Sc6Zn23Ge (Fm-3m) was studied in r²SCAN, where its absorption of a small sphere in water (400 to 700 nm) equals 14 μm²/μm³ and its absorption of a small sphere in water (700 to 1350 nm) equals 4.9 μm²/μm³.
Within r²SCAN, Ti3Ni7 (C2/m) is found to have an absorption of a small sphere in water (400 to 700 nm) of 8.3 μm²/μm³ and an absorption of a small sphere in water (700 to 1350 nm) of 3.0 μm²/μm³.
Within r²SCAN, BaZnIn (P-6m2) is found to have an absorption of a small sphere in water (400 to 700 nm) of 22 μm²/μm³ and an absorption of a small sphere in water (700 to 1350 nm) of 8.6 μm²/μm³.
Within r²SCAN, Ca2MgNi4P3 (P-4m2) is found to have an absorption of a small sphere in water (400 to 700 nm) of 25 μm²/μm³ and an absorption of a small sphere in water (700 to 1350 nm) of 7.8 μm²/μm³.
Ti4InBi (Cmmm) was studied in r²SCAN, where its absorption of a small sphere in water (400 to 700 nm) equals 13 μm²/μm³ and its absorption of a small sphere in water (700 to 1350 nm) equals 4.4 μm²/μm³.
Within r²SCAN, Sc3Zr3IrTe2 (P-62m) is found to have an absorption of a small sphere in water (400 to 700 nm) of 17 μm²/μm³ and an absorption of a small sphere in water (700 to 1350 nm) of 4.5 μm²/μm³.
Within r²SCAN, Y5Rh2Sn (I4/mcm) is found to have an absorption of a small sphere in water (400 to 700 nm) of 17 μm²/μm³ and an absorption of a small sphere in water (700 to 1350 nm) of 6.1 μm²/μm³.
Ca2AgZn3 (Cm) was studied in r²SCAN, where its absorption of a small sphere in water (400 to 700 nm) equals 22 μm²/μm³ and its absorption of a small sphere in water (700 to 1350 nm) equals 4.5 μm²/μm³.
Within r²SCAN, MgCo4P2 (P42/mnm) is found to have an absorption of a small sphere in water (400 to 700 nm) of 17 μm²/μm³ and an absorption of a small sphere in water (700 to 1350 nm) of 3.9 μm²/μm³.
Within r²SCAN, L12 Fe3Al is found to have an absorption of a small sphere in water (400 to 700 nm) of 15 μm²/μm³ and an absorption of a small sphere in water (700 to 1350 nm) of 3.2 μm²/μm³.
YHfGe (I4/mmm) was studied in r²SCAN, where its absorption of a small sphere in water (400 to 700 nm) equals 16 μm²/μm³ and its absorption of a small sphere in water (700 to 1350 nm) equals 6.8 μm²/μm³.
Within r²SCAN, HfNiRhPd (Pmmm) is found to have an absorption of a small sphere in water (400 to 700 nm) of 6.8 μm²/μm³ and an absorption of a small sphere in water (700 to 1350 nm) of 4.0 μm²/μm³.
Within r²SCAN, MgPtP (Pmc21) is found to have an absorption of a small sphere in water (400 to 700 nm) of 8.5 μm²/μm³ and an absorption of a small sphere in water (700 to 1350 nm) of 6.2 μm²/μm³.
Ru2Si (Pnma) was studied in r²SCAN, where its absorption of a small sphere in water (400 to 700 nm) equals 10 μm²/μm³ and its absorption of a small sphere in water (700 to 1350 nm) equals 3.4 μm²/μm³.
Within r²SCAN, Hf3PdZn2 (P4mm) is found to have an absorption of a small sphere in water (400 to 700 nm) of 12 μm²/μm³ and an absorption of a small sphere in water (700 to 1350 nm) of 4.5 μm²/μm³.
Within r²SCAN, Ti3SnC2 MAX phase (P63/mmc) is found to have an absorption of a small sphere in water (400 to 700 nm) of 12 μm²/μm³ and an absorption of a small sphere in water (700 to 1350 nm) of 5.4 μm²/μm³.